Computed values

Compound	Space group	System	Theory	LDA energy relative to the mixture of competing phases [meV per atom]
hexagonal TiCrAs	P-62m	compare: mixture	LDA against the same mixture relaxed again	3